Calculations on AlF overlayer on Ir(211) (surface cell area 1.09 nm²) with rev-vdW-DF2 (remark: not checked against measurements) yield an average chemisorption or physisorption energy per adsorbate at 16.4 per nm², negative if bound of -3.30 eV. With RPBE//rev-vdW-DF2, we obtain for NO overlayer on Ru(101̄5) (surface cell area 1.35 nm²) an average chemisorption or physisorption energy per adsorbate at 11.8 per nm², negative if bound of -1.95 eV, an average chemisorption or physisorption energy per adsorbate at 13.3 per nm², negative if bound of -1.75 eV, an average chemisorption or physisorption energy per adsorbate at 14.8 per nm², negative if bound of -1.57 eV and an average chemisorption or physisorption energy per adsorbate at 17.7 per nm², negative if bound of -1.06 eV. Calculations on C₆H₆ overlayer on Mo(110) (surface cell area 1.75 nm²) with RPBE//rev-vdW-DF2 (remark: not checked against measurements; at best metastable in rev-vdW-DF2; a forced packing, past saturation) yield an average chemisorption or physisorption energy per adsorbate at 3.4 per nm², negative if bound of 0.45 eV. Calculations on AlF overlayer on Rh(211) (surface cell area 1.07 nm²) with optB88-vdW//rev-vdW-DF2 (remark: not checked against measurements; the surface itself rearranges) yield an average chemisorption or physisorption energy per adsorbate at 16.9 per nm², negative if bound of -3.23 eV. With RPBE//rev-vdW-DF2, we obtain for C₆H₆ overlayer on W(110) (surface cell area 1.78 nm²) (remark: not checked against measurements) an average chemisorption or physisorption energy per adsorbate at 0.6 per nm², negative if bound of -1.03 eV, an average chemisorption or physisorption energy per adsorbate at 1.1 per nm², negative if bound of -0.95 eV, an average chemisorption or physisorption energy per adsorbate at 1.7 per nm², negative if bound of -0.91 eV, an average chemisorption or physisorption energy per adsorbate at 2.2 per nm², negative if bound of -0.77 eV and an average chemisorption or physisorption energy per adsorbate at 2.8 per nm², negative if bound of -0.09 eV.